When Ag substituting for Ir in SrIr2Ge2 (space group I4/mmm) (1 in 10) is calculated with r2SCAN, the substitution energy is 1.86 eV.
When Pt-site Pd (Pd_{Pt}) (next to 12 Pt) in Pt4 Rh1 (space group R-3m) (1 in 28) is calculated with SCAN+rVV10 (remark: doubtful: it includes the strain energy of another functional's geometry), the substitution energy is -0.18 eV.